HSE06 predicts that the (010) surface of ZrTaC2 in Pmmn (4.6 Å film) (remark: doubtful: it includes the strain energy of another functional's geometry) has an E_surf of 1.86 J/m^2. rMS-RPBEl gives a (1 1 1)-oriented surface of cubic iridium aluminum boride (Ir₆Al₂B) in Fm3̄m (film 4.5 angstroms in thickness) (remark: doubtful: it includes the strain energy of another functional's geometry) an E_surf of 2.49 J/m^2. r2SCAN+rVV10 gives a (0 1 0)-oriented surface of monoclinic zirconium orthogermanate in P2₁/c (film 9.3 angstroms in thickness) an ionisation energy of 7.93 eV. PBEsol predicts that a (1 1 0)-oriented surface of tetragonal intermetallic HfNbIn in I4mm (film 7.5 angstroms in thickness) has an electron work function of 4.45 eV. WC predicts that a (1 1 0)-oriented surface of monoclinic ordered PbSe₀.₅Te₀.₅ in P2/m (film 11.5 angstroms in thickness) has an EA of 3.95 eV. PBEsol gives Pt2Ni3Cu2Al7 in Amm2 a volume of 12.8 Å³/atom. MVS predicts that trigonal intermetallic IrNi₃Cu₂ in P3̄m1 has an average DOS within approximately ±0.4 eV of the Fermi level of 0.894 states/eV per atom and a spin polarisation of the electronic states near the Fermi level of -62.13 %. HSE06 gives a (110) film of ZrPd2In (about 7 Å thick) an average DOS within approximately ±0.2 eV of the Fermi level of 0.411 states/eV per atom.